Relaxed structures from a DFT study of interstitial Ru in InAl3P4 (P-43m)

They can include metastable forms and reference structures, such as a clean host or a free molecule. Learned potentials proposed many of the starting structures, and made any amorphous part.

A periodic cell (Al18In6P24Ru, charge +3, net moment 1 μB), relaxed in HSE06 with forces of up to 0.14 eV/Å left:
49
Lattice="-5.5794 -5.5794 5.5794 -5.5794 5.5794 5.5794 -5.5794 0 -11.1589" pbc="T T T"
P -7.02 -1.448 -9.654
P -7.038 1.467 -7.005
Al -8.501 -2.643 -5.674
In -5.585 0.009 -5.562
Al -8.399 2.827 -5.58
In -11.148 5.535 -5.581
P -9.594 -4.115 -4.108
P -7.046 -1.531 -4.105
P -12.612 -1.429 -4.104
P -9.716 1.469 -4.119
Al -11.191 -2.792 -2.796
Al -8.366 0.031 -2.809
Al -2.756 0.055 -2.778
Al -11.18 2.77 -2.758
Al -5.482 -2.631 -2.651
P -9.598 -1.553 -1.56
P -7.008 -4.113 -1.54
P -7.058 1.474 -1.457
P -4.038 -1.366 -1.37
P -9.771 4.07 -1.388
P -12.657 1.456 -1.321
In -11.044 -0.178 -0.166
Al -8.359 -2.807 0.016
In -5.599 0.044 0.024
Al -8.406 2.778 0.025
P -7.069 -1.431 1.438
Ru -12.612 1.44 1.449
P -9.722 -4.114 1.467
P -12.617 -1.352 1.459
P -9.872 1.45 1.464
P -4.133 1.484 1.466
P -7.079 4.134 1.45
Al -11.156 -2.755 2.818
Al -5.62 -2.783 2.771
Al -8.437 -0.021 2.798
Al -2.792 0.043 2.782
Al -5.621 2.791 2.777
Al -14.039 -0.112 2.906
P -9.702 -1.472 4.146
P -4.206 -1.369 4.057
P -7.095 1.466 4.087
P -4.146 4.105 4.119
P -7 -4.101 4.176
Al -8.362 -2.783 5.61
In -11.132 -0.039 5.595
In -5.633 0.05 5.575
Al -8.342 2.783 5.617
P -9.712 1.467 7.051
Al -8.408 -0.017 8.402

A periodic cell (Al18In6P24Ru, charge +2), relaxed in DD-RSH-CAM with forces of up to 0.16 eV/Å left:
49
Lattice="-5.5794 -5.5794 5.5794 -5.5794 5.5794 5.5794 -5.5794 0 -11.1589" pbc="T T T"
P -7.022 -1.445 -9.663
Al -8.366 0.04 -8.369
P -7.043 1.474 -6.996
Al -8.5 -2.674 -5.668
In -5.598 -0.006 -5.553
Al -8.392 2.836 -5.569
In -11.13 5.551 -5.579
P -9.631 -4.116 -4.106
P -7.054 -1.539 -4.105
P -12.614 -1.439 -4.093
P -9.712 1.474 -4.11
Al -11.17 -2.805 -2.792
Al -13.979 -0.01 -2.751
Al -8.362 0.015 -2.811
Al -2.769 0.046 -2.785
Al -11.188 2.769 -2.754
Al -5.475 -2.675 -2.673
P -7.021 -4.114 -1.526
P -9.611 -1.542 -1.549
P -7.057 1.477 -1.467
P -4.06 -1.376 -1.383
P -9.766 4.072 -1.393
P -12.66 1.462 -1.331
In -11.033 -0.147 -0.15
Al -8.362 -2.812 0.002
In -5.6 0.042 0.022
Al -8.4 2.774 0.022
P -7.073 -1.438 1.441
P -7.069 4.135 1.446
P -9.727 -4.109 1.464
P -12.628 -1.336 1.469
Ru -12.615 1.451 1.456
P -9.835 1.458 1.467
P -4.126 1.482 1.466
Al -5.618 -2.783 2.771
Al -11.164 -2.745 2.806
Al -8.428 -0.009 2.797
Al -5.611 2.79 2.778
Al -14.049 -0.083 2.904
P -9.693 -1.474 4.138
P -4.202 -1.375 4.068
P -7.088 1.47 4.098
P -4.142 4.102 4.113
P -7.008 -4.113 4.159
Al -8.355 -2.787 5.604
In -11.137 -0.024 5.574
In -5.63 0.047 5.587
Al -8.352 2.792 5.615
P -9.711 1.462 7.051

A periodic cell (Al18In6P24Ru, charge +1, net moment 1 μB), relaxed in DD-RSH-CAM with forces of up to 0.13 eV/Å left:
49
Lattice="-5.5794 -5.5794 5.5794 -5.5794 5.5794 5.5794 -5.5794 0 -11.1589" pbc="T T T"
P -7.054 -1.467 -9.641
P -7.082 1.466 -6.978
Al -8.539 -2.71 -5.606
In -5.608 -0.012 -5.555
In -11.197 0.041 -5.535
Al -8.398 2.842 -5.54
P -9.779 -4.12 -4.096
P -7.054 -1.525 -4.109
P -9.715 1.479 -4.078
Al -11.238 -2.802 -2.779
Al -8.354 0.002 -2.803
Al -2.776 0.037 -2.806
Al -13.98 0.009 -2.72
Al -11.204 2.762 -2.717
P -7.021 -4.117 -1.536
P -9.65 -1.532 -1.545
P -7.016 1.473 -1.492
P -4.064 -1.414 -1.427
P -9.749 4.078 -1.396
P -12.666 1.46 -1.302
In -10.982 -0.088 -0.079
Al -8.353 -2.809 -0.032
In -5.577 0.021 -0.007
In -0.047 -0.024 0.015
Al -8.323 2.791 -0.003
P -9.713 -4.106 1.438
P -7.041 -1.459 1.422
Ru -12.656 1.45 1.444
P -9.649 1.457 1.449
P -7.025 4.156 1.437
P -12.631 -1.335 1.468
P -4.135 1.475 1.465
Al -5.612 -2.794 2.771
Al -11.152 -2.737 2.769
Al -8.343 -0.009 2.791
Al -2.812 0.027 2.806
Al -11.031 2.834 2.823
Al -5.594 2.806 2.79
Al -14.085 -0.042 2.865
P -7.045 -4.107 4.138
P -9.679 -1.457 4.109
P -4.212 -1.397 4.097
P -7.047 1.473 4.126
P -4.153 4.123 4.146
In -11.125 0.003 5.545
Al -8.377 -2.778 5.597
Al -8.357 2.789 5.612
P -7.076 -1.426 7.072
P -9.704 1.459 7.053

A periodic cell (Al18In6P24Ru, net moment 2 μB), relaxed in DD-RSH-CAM with forces of up to 0.11 eV/Å left:
49
Lattice="-5.5794 -5.5794 5.5794 -5.5794 5.5794 5.5794 -5.5794 0 -11.1589" pbc="T T T"
P -7.041 1.457 -7.042
P -9.694 4.109 -7.042
Al -8.427 -2.733 -5.637
In -5.587 0.004 -5.574
Al -8.364 2.787 -5.579
In -11.142 5.566 -5.583
P -9.707 -4.126 -4.122
P -7.041 -1.447 -4.118
P -9.71 1.462 -4.126
P -12.611 4.12 -4.12
Al -11.168 -2.81 -2.813
Al -13.947 -0.002 -2.78
Al -8.347 0.023 -2.812
Al -2.767 0.011 -2.799
Al -11.176 2.769 -2.783
Al -5.58 2.785 -2.798
Al -5.525 -2.736 -2.733
P -7.036 -4.127 -1.451
P -9.633 -1.518 -1.529
P -4.083 -1.424 -1.428
P -12.622 1.446 -1.439
P -7.034 1.465 -1.449
P -9.73 4.082 -1.425
In -11.067 -0.112 -0.095
Al -8.349 -2.811 0.005
In -5.587 0.006 0.009
Al -8.372 2.771 0.021
P -9.695 -4.126 1.458
P -12.616 -1.461 1.455
P -7.043 -1.455 1.459
P -9.722 1.446 1.458
Ru -12.63 1.469 1.463
P -4.122 1.467 1.451
P -7.03 4.117 1.455
Al -5.588 -2.798 2.772
Al -14.002 -0.062 2.842
Al -8.384 0 2.788
Al -2.783 0.013 2.771
Al -5.581 2.787 2.792
P -7.022 -4.127 4.125
P -9.7 -1.47 4.114
P -4.155 -1.422 4.084
P -7.045 1.455 4.12
Al -8.366 -2.793 5.57
In -11.152 -0.011 5.566
In -5.596 0.006 5.588
Al -8.359 2.781 5.594
P -7.047 -1.462 7.036
P -9.701 1.446 7.037

A periodic cell (Al18In6P24Ru, charge -1, net moment 1 μB), relaxed in DD-RSH-CAM:
49
Lattice="-5.5794 -5.5794 5.5794 -5.5794 5.5794 5.5794 -5.5794 0 -11.1589" pbc="T T T"
Al -8.351 0.012 -8.383
P -9.668 -1.454 -7.052
P -7.009 1.464 -7.053
P -9.701 4.111 -7.026
Al -8.344 -2.777 -5.576
In -5.545 0.029 -5.573
Al -8.356 2.777 -5.596
P -9.671 -4.134 -4.128
P -12.573 -1.465 -4.133
P -7.016 -1.428 -4.122
P -9.704 1.466 -4.136
Al -11.114 -2.786 -2.796
Al -13.924 -0.041 -2.783
Al -8.365 0.015 -2.803
Al -2.783 0.045 -2.815
Al -11.171 2.786 -2.796
Al -5.616 -2.756 -2.715
P -7.098 -4.173 -1.555
P -9.675 -1.436 -1.455
P -4.052 -1.395 -1.451
P -12.609 1.45 -1.454
P -7.05 1.506 -1.492
P -9.716 4.104 -1.457
Al -8.257 -2.755 -0.06
Ru -5.636 -2.708 -0.046
In -11.12 0.034 0.01
In -5.585 0.099 -0.034
Al -8.364 2.812 0.012
P -9.65 -4.061 1.414
P -12.584 -1.475 1.414
P -1.447 -1.446 1.449
P -7.027 4.157 1.45
P -7.004 -1.387 1.513
P -9.712 1.516 1.487
P -4.097 1.492 1.455
Al -5.541 -2.782 2.743
Al -11.122 -2.772 2.771
Al -13.946 -0.073 2.762
Al -8.364 0.046 2.784
Al -5.582 2.804 2.78
P -7.013 -4.099 4.095
P -9.68 -1.432 4.11
P -7.035 1.483 4.128
In -5.567 0.003 5.545
In -5.58 -5.561 5.565
Al -8.344 -2.774 5.561
In -11.142 0.025 5.565
Al -8.398 2.797 5.59
P -9.626 1.427 7.087

A periodic cell (Al18In6P24Ru, charge -2), relaxed in DD-RSH-CAM:
49
Lattice="-5.5794 -5.5794 5.5794 -5.5794 5.5794 5.5794 -5.5794 0 -11.1589" pbc="T T T"
Al -8.323 -0.037 -8.334
P -9.632 -1.504 -7
P -6.993 1.432 -7.005
P -9.686 4.05 -7.015
Al -8.211 -2.814 -5.564
In -5.535 -0.057 -5.559
In -11.088 -0.04 -5.539
Al -8.337 2.751 -5.532
In -11.099 5.529 -5.525
P -9.635 -4.124 -4.133
P -12.568 -1.522 -4.116
P -9.696 1.453 -4.068
P -12.576 4.078 -4.078
P -7.057 -1.446 -4.034
Al -11.095 -2.831 -2.766
Al -13.909 -0.084 -2.766
Al -8.334 0.015 -2.757
Al -2.755 -0.038 -2.771
Al -5.569 2.746 -2.762
Al -11.133 2.765 -2.656
P -6.967 -4.123 -1.459
P -4.082 -1.504 -1.451
P -12.635 1.37 -1.493
P -9.598 4.13 -1.504
P -9.656 -1.484 -1.431
P -7.03 1.455 -1.395
Al -8.322 -2.83 0.011
In -11.116 -0.032 0.021
In -5.554 -0.045 -0.006
Ru -11.103 2.764 0.014
Al -8.455 2.763 0.035
P -9.666 -4.151 1.479
P -12.583 -1.476 1.486
P -6.972 -1.52 1.485
P -9.609 1.368 1.549
P -4.098 1.403 1.486
P -7.025 4.08 1.468
Al -11.107 2.768 2.709
Al -5.508 -2.841 2.823
Al -8.336 -0.085 2.818
Al -13.911 0.018 2.811
Al -5.578 2.739 2.807
P -6.98 -4.177 4.15
P -9.67 -1.528 4.167
P -7 1.391 4.162
Al -8.33 -2.858 5.606
In -11.15 -0.04 5.583
Al -8.33 2.752 5.606
P -9.663 1.391 7.049

A periodic cell (Al18In6P24Ru, charge +4), relaxed in DD-RSH-CAM with forces of up to 0.10 eV/Å left:
49
Lattice="-5.5794 -5.5794 5.5794 -5.5794 5.5794 5.5794 -5.5794 0 -11.1589" pbc="T T T"
P -7.02 -1.453 -9.649
P -7.122 1.372 -7.011
Al -8.394 -2.846 -5.77
In -5.443 0.11 -5.674
Al -8.394 2.753 -5.588
P -7.078 -1.528 -4.236
P -9.74 1.441 -4.159
P -9.457 -3.906 -3.863
Al -11.377 -2.845 -2.82
Al -8.382 0.156 -2.79
Al -11.158 2.755 -2.804
Al -5.588 2.774 -2.759
Al -2.745 -0.023 -2.749
Ru -8.074 -2.524 -2.493
P -15.242 -1.463 -1.454
P -9.835 -1.537 -1.508
P -12.588 1.384 -1.526
P -4.079 -1.446 -1.407
P -7.01 1.439 -1.423
P -9.729 4.031 -1.421
In -5.555 -0.007 0.026
Al -8.325 2.782 0.009
In -11.235 0.112 0.134
Al -8.367 -2.793 0.181
P -12.581 -1.553 1.41
P -9.696 -4.155 1.534
P -7.008 -1.445 1.479
P -9.612 1.428 1.471
P -4.132 1.463 1.467
P -7.043 4.122 1.47
Al -5.586 -2.809 2.783
Al -13.957 -0.217 2.77
Al -8.319 -0.014 2.842
Al -2.848 -0.03 2.765
Al -10.96 2.786 2.806
Al -5.58 2.777 2.801
P -7.028 -4.092 4.143
P -9.706 -1.463 4.089
P -4.164 -1.471 4.084
P -12.649 1.324 4.09
P -7.013 1.456 4.141
In -5.698 5.442 5.459
Al -8.419 -2.809 5.571
In -5.595 -0.045 5.569
Al -8.317 2.777 5.588
In -10.997 -0.1 5.727
P -7.098 -1.469 6.985
P -9.664 1.5 7.062
Al -8.379 -0.031 8.336

A periodic cell (Al18In6P24Ru, charge +3, net moment 1 μB), relaxed in DD-RSH-CAM with forces of up to 0.15 eV/Å left:
49
Lattice="-5.5794 -5.5794 5.5794 -5.5794 5.5794 5.5794 -5.5794 0 -11.1589" pbc="T T T"
P -7.022 -1.45 -9.649
P -7.04 1.471 -7.006
Al -8.508 -2.638 -5.676
In -5.585 0.012 -5.563
Al -8.399 2.83 -5.581
In -11.147 5.531 -5.584
P -9.595 -4.116 -4.109
P -7.046 -1.534 -4.106
P -12.612 -1.431 -4.101
P -9.713 1.471 -4.117
Al -11.187 -2.792 -2.795
Al -8.366 0.029 -2.81
Al -2.755 0.056 -2.777
Al -11.181 2.767 -2.758
Al -5.476 -2.625 -2.646
P -9.593 -1.557 -1.565
P -7.006 -4.115 -1.543
P -7.06 1.475 -1.461
P -4.032 -1.365 -1.367
P -9.772 4.064 -1.387
P -12.661 1.459 -1.316
In -11.036 -0.183 -0.17
Al -8.359 -2.807 0.013
In -5.596 0.046 0.025
Al -8.407 2.774 0.025
P -7.072 -1.433 1.437
P -9.719 -4.112 1.469
P -12.619 -1.349 1.462
Ru -12.617 1.443 1.453
P -9.877 1.454 1.467
P -4.132 1.486 1.467
P -7.084 4.13 1.453
Al -11.156 -2.754 2.818
Al -5.622 -2.782 2.77
Al -8.439 -0.021 2.796
Al -2.792 0.046 2.781
Al -5.619 2.791 2.776
Al -14.045 -0.116 2.908
P -9.699 -1.475 4.143
P -4.208 -1.366 4.051
P -7.099 1.469 4.082
P -4.145 4.102 4.116
P -7.002 -4.098 4.174
Al -8.362 -2.783 5.611
In -11.128 -0.044 5.598
In -5.635 0.052 5.574
Al -8.34 2.784 5.618
P -9.707 1.47 7.055
Al -8.407 -0.019 8.405

A periodic cell (Al18In6P24Ru, charge +1, net moment 1 μB), relaxed in HSE06:
49
Lattice="-5.5794 -5.5794 5.5794 -5.5794 5.5794 5.5794 -5.5794 0 -11.1589" pbc="T T T"
P -7.025 -1.458 -9.671
P -7.028 1.466 -7.043
P -9.712 4.098 -7.021
Al -8.463 -2.636 -5.613
In -5.571 0.042 -5.573
Al -8.389 2.76 -5.577
In -11.129 5.561 -5.561
P -9.642 -4.118 -4.117
P -12.618 -1.431 -4.094
P -7.04 -1.394 -4.114
P -9.756 1.474 -4.106
Al -11.149 -2.794 -2.806
Al -2.755 0.037 -2.781
Al -8.363 0.067 -2.801
Al -5.569 2.765 -2.773
Al -5.514 -2.643 -2.724
Al -13.968 0.002 -2.726
Al -11.193 2.78 -2.721
P -7.012 -4.115 -1.535
P -9.63 -1.494 -1.534
P -4.078 -1.379 -1.4
P -7.049 1.475 -1.42
P -9.739 4.108 -1.411
P -12.653 1.467 -1.306
In -11.079 -0.185 -0.072
Al -8.349 -2.801 -0.028
In -5.594 0.025 0.029
Al -8.407 2.789 0.031
P -7.056 -1.451 1.445
Ru -12.604 1.497 1.441
P -7.049 4.141 1.449
P -9.677 -4.112 1.452
P -12.617 -1.507 1.46
P -9.816 1.465 1.467
P -4.129 1.478 1.461
Al -5.601 -2.782 2.786
Al -13.98 -0.107 2.827
Al -8.421 -0.003 2.782
Al -2.785 0.03 2.775
Al -5.599 2.797 2.784
P -9.697 -1.475 4.122
P -4.183 -1.377 4.086
P -7.079 1.468 4.102
P -7.006 -4.111 4.164
Al -8.361 -2.775 5.602
In -11.139 -0.017 5.551
In -5.633 0.036 5.584
Al -8.361 2.798 5.602
P -9.704 1.458 7.05

A periodic cell (Al18In6P24Ru, charge -1, atomic moments summing to 0.8 μB), relaxed in r2SCAN:
49
Lattice="-5.5794 -5.5794 5.5794 -5.5794 5.5794 5.5794 -5.5794 0 -11.1589" pbc="T T T"
In -5.588 0.001 -11.129
P -7.059 1.487 -7.03
Al -8.343 -2.78 -5.595
In -11.157 0.02 -5.57
In -5.57 0.094 -5.551
Al -8.392 2.806 -5.557
P -9.703 -4.1 -4.13
P -7.112 -1.393 -4.127
P -9.731 1.483 -4.094
Al -11.16 -2.779 -2.783
Al -8.385 0.045 -2.761
Al -2.792 0.019 -2.775
Al -5.618 2.81 -2.773
Al -11.206 2.798 -2.739
P -7.027 -4.064 -1.484
P -4.136 -1.424 -1.453
P -12.698 1.423 -1.509
P -9.729 4.185 -1.516
P -9.712 -1.435 -1.449
P -7.087 1.517 -1.414
Al -8.373 -2.77 -0.006
In -11.172 0.018 -0.001
In -5.61 0.031 -0.01
Al -8.473 2.825 0.066
Ru -11.102 2.869 0.055
P -9.695 -4.078 1.489
P -7.019 -1.467 1.455
P -12.635 -1.423 1.467
P -1.489 -1.446 1.47
P -4.151 1.463 1.475
P -7.056 4.155 1.454
P -9.645 1.409 1.554
Al -11.118 2.829 2.726
Al -5.571 -2.794 2.794
Al -8.376 -0.07 2.815
Al -13.954 0.044 2.797
Al -2.809 0.011 2.805
Al -5.626 2.794 2.796
P -7.033 -4.113 4.142
P -4.136 -1.447 4.129
P -7.068 1.447 4.129
P -4.164 4.109 4.135
P -9.732 -1.477 4.164
Al -8.382 -2.802 5.6
In -11.192 0.034 5.563
Al -8.393 2.801 5.581
P -7.034 -1.462 7.023
P -9.713 1.447 7.032
Al -8.397 -0.043 8.363
